At the PBEsol level, hexagonal Ru2B3 in P63/mmc (+0.5% equibiaxial strain in (0001)) shows a lowest optical phonon at the zone centre (negative if imaginary) of 123.0 cm⁻¹.